Computed values

compound & case & method & remark & isotropic HFCC (29Si) of the atom with the largest spin population, charge state -1 [MHz] \\
\hline
interstitial C near the interface of SiO2 on 4H-SiC(11-20) & 2.5 Å into the amorphous SiO2 from interface 2, bonded to 2 O + 1 Si at charge +2, bonded to 2 O + 1 Si at charge -2 & HSE06 hybrid DFT & one site in one model; its rebonding leaves an atom further out short of a bond; this method missed its lab check & -606.1 \\
SiO2/Si0.5Ge0.5(001) strained to Si & Si dangling bond (backed by two Si and one Ge, a centre of the Pb family) with added F near the interface, at a depth of 0.9 Å in the Si0.5Ge0.5 from interface 1 & HSE06 hybrid DFT & one site in one model; the passivant doesn't stay bonded at the defect; the defect moves or rebonds away from this site; its rebonding leaves an atom further out short of a bond; this method missed its lab check & -302.0 \\